Q: What does DD-PBE0 on HSE06 geometries give for Ga-site Co in α-GaN (charge +1, spin 5/2, about C3v symmetry, nucleus: Ga with 4 N at 1.94 to 1.95 Å, 4.51 Å from the atom with the most spin, mean of 3 alike)?
A: The quadrupole coupling eQVzz/h of ⁶⁹Ga is -2.24 MHz and the net spin on the atom (in its Voronoi cell) is 0.000 electrons.

Task: estimate the DD-PBE0 on HSE06 geometries result for Ga-site Li in monoclinic Ga2O3 (charge -1, spin 1/2, on the Ga site with 4 O at a mean 1.84 Å, about Cs symmetry, nucleus: Ga with 6 O at 1.93 to 2.12 Å, 4.7 Å from the atom with the most spin, mean of 2 alike).
Answer: quadrupole coupling eQVzz/h of ⁶⁹Ga 12.9 MHz and net spin on the atom (in its Voronoi cell) 0.000 electrons